DFT results

GGA-PBE gives WMoCuAl5 (P4/mmm, no. 123) (remark: without LO-TO splitting) an ω_max(Γ) of 384 cm^-1.